Computed values

We ran HISS on the (V_O + H) complex near the interface of an amorphous Al₂O₃ layer on ZnO(112̄0) (0.5 angstroms inside the ZnO from interface 1) (remark: one site in one model; the passivant doesn't stay bonded at the defect; its depth differs with its charge; not checked against measurements) and found that its passivation reaction energy (negative if exothermic) exchanging atoms with H2 molecules (Fermi level at mid-gap of ZnO) is -1.58 eV.
When P on Ge's site with added H near the interface of pseudomorphic Si0.5Ge0.5 on Si(001) (3.5 angstroms inside the Si₀.₅Ge₀.₅ from interface 1) is calculated with HSE (remark: one site in one model; the passivant doesn't stay bonded at the defect; not checked against measurements), the passivation reaction energy (negative if exothermic) exchanging atoms with H2 molecules (Fermi level at mid-gap of Si0.5Ge0.5) is 0.97 eV.
We ran r²SCAN on an O vacancy with added 2 H near the interface of amorphous Al2O3 on amorphous SiO2 (5.2 Å into the amorphous Al2O3 from interface 1) (remark: one site in one model; a nearby site is lower; a lower state of another sort isn't counted; includes a wider rearrangement of the stack; a lower structure may be missing; not checked against measurements) and found that its passivation reaction energy (negative if exothermic) exchanging atoms with H2 molecules (Fermi level at mid-gap of amorphous Al2O3) is -1.23 eV.
When Si on Ga's site with added H near the interface of Al2O3 on Al0.25Ga0.75N(0001) (3.4 Å inside Al₀.₂₅Ga₀.₇₅N from interface 1, Al₂O₃/Al₀.₂₅Ga₀.₇₅N on the (0001) Ga face) is calculated with HSE (remark: one site in one model; the passivant doesn't stay bonded at the defect; not checked against measurements), the passivation reaction energy (negative if exothermic) exchanging atoms with H2 molecules (Fermi level at mid-gap of Al0.25Ga0.75N) is 1.12 eV.
When an O vacancy with added 2 H near the interface of La-doped HfO2/SiO2 on Si(001) (0.2 Å on the HfO₂ side of interface 2, the first interface of SiO₂ with HfO₂) is calculated with HISS (remark: one site in one model; includes a wider rearrangement of the stack; a lower structure may be missing; not checked against measurements), the passivation reaction energy (negative if exothermic) exchanging atoms with H2 molecules (Fermi level at mid-gap of Si) is 0.37 eV.
We ran HISS on the H-decorated V_O near the interface between the (001) face of monoclinic HfO₂ and amorphous SiO₂ (a-SiO₂ side of interface 1, d = 2.0 Å) (remark: one site in one model; the passivant doesn't stay bonded at the defect; includes a wider rearrangement of the stack; not checked against measurements) and found that its passivation reaction energy (negative if exothermic) exchanging atoms with H2 molecules (Fermi level at mid-gap of monoclinic HfO2) is -0.52 eV.
When the nitrogen-vacancy–hydrogen complex near the interface of Al₂SiO₅-capped GaN(0001) (0.8 Å inside GaN from interface 2, Al₂SiO₅/GaN on the (0001̄) N face) is calculated with HISS (remark: one site in one model; includes a wider rearrangement of the stack; the passivant doesn't stay bonded at the defect; its depth differs with its charge; not checked against measurements), the passivation reaction energy (negative if exothermic) exchanging atoms with H2 molecules (Fermi level at mid-gap of GaN) is -0.48 eV.
We ran HISS on a Ga vacancy with added 2 H near the interface of Al2O3 on GaN(0001) (3.4 Å into the GaN from interface 1, the Ga face, (0001), of GaN against Al2O3) (remark: one site in one model; the defect moves or rebonds away from this site; includes a wider rearrangement of the stack; not checked against measurements) and found that its passivation reaction energy (negative if exothermic) exchanging atoms with H2 molecules (Fermi level at mid-gap of GaN) is -5.05 eV.